Calculated properties

Au atom occupying an Mo site in amorphous Mo$_{2}$C, sample mean, one value per site by r2SCAN (remark: not checked against measurements; a learned potential made the glass; some hops end in hardly any well; some hops differ from the host atom's; sites were chosen for an easy hop of the host's atom) -> ΔQ relative to Mo self-diffusion (ΔE$_{m}$ − E$_{b}$, vacancy mechanism, E$_{b}$ > 0 for attraction) -1.17 eV